Calculated properties

formula	symmetry	system	method	remark	ΔE_sub [eV]
ZrTi3C2	P-3m1	P_C (next to 6 Ti), 1 out of 12	DFT-HSE06	-	-0.27
MgMoIr2	P4/mmm	W_Mo, 1 out of 8	DFT-HSE06	-	-0.10
Sc2ZnAl2	P4/mbm	Sn substituting for Al, 1 in 16	DFT-HSE06	-	-0.14
La6In2CO	Fm-3m	Cl_C, 1 out of 4	PET-OMAD-S (machine-learned potential)	-	-2.17
MgAu5Al	P4/mmm	Cu substituting for Au (12-fold site), 1 in 20	mBEEF	doubtful: it includes the strain energy of another functional's geometry	0.32
La3Cu2Al3	P2_1/m	Ni_Cu, 1 out of 8	MACE-MPA-0 (machine-learned potential)	-	-0.32
Ta2VO6	P42/mnm	Si substituting for O (site 1 of 2), 1 in 24	r2SCAN+rVV10	not the ground state	8.88
ScZr4N4	I4/m	O_N, 1 out of 16	DFT-HSE06	-	-1.30
Mg3Cd2Zn3O8	Pm	Li substituting for Zn (site 3 of 3), 1 in 6	vdW-DF2	doubtful: it includes the strain energy of another functional's geometry	0.60
Y8CP3S4	R-3m	Bi_Y (next to 1 C, 2 P and 3 S), 1 out of 16	MACE-MPA-0 (machine-learned potential)	-	3.52
ReI3	P21/m	Cl substituting for I (site 3 of 6), 1 in 18	DFT-r2SCAN	doubtful: it includes the strain energy of another functional's geometry	-0.82
HfRu2Si2	I4/mmm	Ge_Si, 1 out of 10	DFT-HSE06	-	0.90